beta-Si$_3$N$_4$, O on the N site paired with P on the Si site, charge -1, spin 1/2, on the N site with 3 Si at a mean 1.73 Å, about C1 symmetry, nucleus: N with 2 Si at 1.73 to 1.74 Å and 1 P at 1.76 Å, 1.76 Å from the atom with the most spin by DD-PBE0 on HSE06 geometries (remark: this charge is never the stable one) -> a$_{iso}$(¹⁴N) 0.80 MHz, dipolar hyperfine coupling T of ¹⁴N (A∥ = A$_{iso}$ + 2T) 2.48 MHz, ¹⁴N quadrupole coupling constant e²qQ/h -2.87 MHz, net unpaired spin inside the atomic Voronoi polyhedron 0.054 electrons